Y-Pt-Zn compound Y₅PtZn₄ [P4/mmm], (101) surface, 6.9 Å thick film by r2SCAN meta-GGA -> N(E) within ~0.2 eV of EF 0.993 states/eV per atom
Y-Pt-Pd-In compound Y₃PtPd₂In₃ [P-62m], (10-10) surface, 13.1 Å thick film by r²SCAN+SOC (remark: doubtful: it includes the strain energy of another functional's geometry) -> surface energy σ 1.3 J/m2
Ti-Ir-Cu-Al compound TiIrCuAl [F-43m], (110) surface, 4.3 Å thick film by HSE06 hybrid DFT -> calculated bandgap energy 0.0 eV
La-Ru-Fe compound La₂Ru₃Fe [R-3m] by DFT (PBEsol) -> a-axis length 5.458 angstrom, c 12.44 angstrom
Ta-Co-Ni compound TaCoNi₂ [I-4m2], (100) surface, 5.4 Å thick film by DFT (PBEsol) -> N(E) within ~0.2 eV of EF 1.342 states/eV per atom
Sn4BiAs2 [C2/m] by DFT (PBEsol) -> a-axis length 7.173 angstrom, unit-cell parameter b 4.172 angstrom, c 12.62 angstrom, calculated density 7.467 g/cm³, average nearest-neighbor distance ⟨dNN⟩ 2.886 angstrom, mean bond length at the As site for 6-fold coordination 2.877 angstrom
B2 IrAl, cobalt-for-iridium substitution (Co_{Ir}), substituted fraction x = 1/16 by r2SCAN meta-GGA -> a-axis length 2.988 angstrom, mean dopant-site bond length (CN = 8) 2.530 angstrom, relative change in volume per atom -0.700 %
ordered Ga₀.₆Al₀.₄P₀.₄Sb₀.₆ [Cm] by r2SCAN meta-GGA -> me* 0.26 mₑ